When the etch step (*O)SiF3 + Cl(g) → *O• + SiClF3(g) (Cl• breaking the last Si-O back bond, from the Si side; once the site has reacted with 1 HF) on amorphous SiO₂ (4.1 F nm⁻²) (at a site where one Si atom starts bonded to F at 1.56, F at 1.56, F at 1.57, O at 1.60 Å, 1.45 nm² cell) is calculated with ωB97M-V//r²SCAN+rVV10 (remark: r2SCAN+rVV10 missed its lab check on barriers; one patch of a glass that a learned potential made; one site of one small amorphous model; semilocal DFT tends to lower or remove radicals' barriers; the surface is metastable, as it has a lower form), the activation barrier (from the adsorbed state) is 1.33 eV, the reverse barrier (from the adsorbed products) is 0.06 eV and the overall barrier (largest rise from any state to a later one, desorption included) is 1.60 eV.